{"compound": "Ge2Sb4SeTe7", "space_group": "Pm, No. 6", "method": "HSE06 hybrid DFT", "calculated max. energy gap near EF [eV]": 0.379, "calculated HOMO-LUMO energy gap ΔEHL [eV]": 0.379}